Calculated properties

GGA-PBEsol run on NiPt8Fe7 (space group Cmmm, no. 65), at 4 GPa finished: near-Fermi-level density of states (DOS, window half-width ≈ 0.4 eV) = 0.879 states/eV per atom, degree of spin polarisation around E_F = -29.76 %, maximum site-projected spin moment = 2.870 Bohr magnetons
r2SCAN meta-GGA run on Si4GeC2Sn (space group Cm, no. 8) finished: near-Fermi-level density of states (DOS, window half-width ≈ 0.4 eV) = 0.195 states/eV per atom
r2SCAN meta-GGA run on Zr4Ta2CN5 (space group P3m1, no. 156) finished: near-Fermi-level density of states (DOS, window half-width ≈ 0.4 eV) = 0.406 states/eV per atom
GGA-PBE run on MoW2S6O3 (space group Cmmm, no. 65), at 1 GPa finished: near-Fermi-level density of states (DOS, window half-width ≈ 0.4 eV) = 0.306 states/eV per atom
r2SCAN meta-GGA run on Ag4Rh (space group P-1, no. 2), on the lattice of CoAg4 finished: near-Fermi-level density of states (DOS, window half-width ≈ 0.4 eV) = 0.465 states/eV per atom
DFT-LDA run on Ta2V2GeSi7 (space group Imm2) finished: near-Fermi-level density of states (DOS, window half-width ≈ 0.4 eV) = 0.368 states/eV per atom
GGA-PBE run on Sn2CuAg5 (space group P21/m, no. 11), +1.2% uniaxial strain along [001] finished: near-Fermi-level density of states (DOS, window half-width ≈ 0.4 eV) = 0.255 states/eV per atom
DFT-LDA run on Zn6AuNi5 (space group Pmmm, no. 47) finished: near-Fermi-level density of states (DOS, window half-width ≈ 0.4 eV) = 0.335 states/eV per atom
r2SCAN+D4 run on Al2B4N5As (space group P3m1), at 6 GPa finished: near-Fermi-level density of states (DOS, window half-width ≈ 0.4 eV) = 0.158 states/eV per atom
r2SCAN meta-GGA run on NbVN2 (space group P3m1, no. 156), at 10 GPa finished: near-Fermi-level density of states (DOS, window half-width ≈ 0.4 eV) = 0.547 states/eV per atom
r2SCAN meta-GGA run on Al6CuNi4Pt (space group Pm, no. 6), +1.5% uniaxial strain along [010], other dimensions held finished: near-Fermi-level density of states (DOS, window half-width ≈ 0.4 eV) = 0.316 states/eV per atom
GGA-PBE run on Mn2Cd3Mg3O8 (space group Pmm2, no. 25) (remark: not the ground state) finished: near-Fermi-level density of states (DOS, window half-width ≈ 0.4 eV) = 0.082 states/eV per atom, degree of spin polarisation around E_F = 56.20 %, maximum site-projected spin moment = 4.431 Bohr magnetons
DFT-LDA run on Mn2AsCl (space group P4mm, no. 99) (remark: doubtful) finished: near-Fermi-level density of states (DOS, window half-width ≈ 0.4 eV) = 0.445 states/eV per atom
r2SCAN meta-GGA run on Au3Ag4In5 (space group Cm) finished: near-Fermi-level density of states (DOS, window half-width ≈ 0.4 eV) = 0.277 states/eV per atom
rev-vdW-DF2 run on MoTi2ZrSi8 (space group C222, no. 21), -3.6% uniaxial strain along [001], other dimensions held finished: near-Fermi-level density of states (DOS, window half-width ≈ 0.4 eV) = 0.351 states/eV per atom
r2SCAN meta-GGA run on NiAs3 (space group Im-3), on the lattice of NiP3 finished: near-Fermi-level density of states (DOS, window half-width ≈ 0.4 eV) = 0.406 states/eV per atom
GGA-PBEsol run on Al2CrN3 (space group Pmmn, no. 59), on the lattice of TiAl2N3 (remark: doubtful) finished: near-Fermi-level density of states (DOS, window half-width ≈ 0.4 eV) = 0.293 states/eV per atom, degree of spin polarisation around E_F = 50.86 %
r2SCAN meta-GGA run on Pt8Co5Fe3 (space group Amm2, no. 38) finished: near-Fermi-level density of states (DOS, window half-width ≈ 0.4 eV) = 0.695 states/eV per atom, degree of spin polarisation around E_F = -57.47 %, maximum site-projected spin moment = 3.289 Bohr magnetons
GGA-PBE run on Ta5ZrHf4Si6 (space group P3, no. 143) finished: near-Fermi-level density of states (DOS, window half-width ≈ 0.4 eV) = 0.669 states/eV per atom
GGA-PBE run on Zr2TiY (space group P3m1, no. 156), -1.5% biaxial strain in the (0001) plane finished: near-Fermi-level density of states (DOS, window half-width ≈ 0.4 eV) = 1.293 states/eV per atom, elastic strain energy = 4.319 meV/atom, half-trace of the in-plane stress tensor (compression negative) = -2.028 GPa
GGA-PBE run on HgCd5Te6 (space group P-3m1, no. 164) (remark: doubtful) finished: near-Fermi-level density of states (DOS, window half-width ≈ 0.4 eV) = 0.358 states/eV per atom
WC run on TaTi2C2Si (space group P-6m2), +1.6% uniaxial strain along [11-20] finished: near-Fermi-level density of states (DOS, window half-width ≈ 0.4 eV) = 0.360 states/eV per atom
r2SCAN meta-GGA run on Ta3Al3C5 (space group P63/mmc), on the lattice of Zr3Al3C5 finished: near-Fermi-level density of states (DOS, window half-width ≈ 0.4 eV) = 0.283 states/eV per atom
DFT-LDA run on AlSb2PTe5 (space group P3m1, no. 156) finished: near-Fermi-level density of states (DOS, window half-width ≈ 0.4 eV) = 0.372 states/eV per atom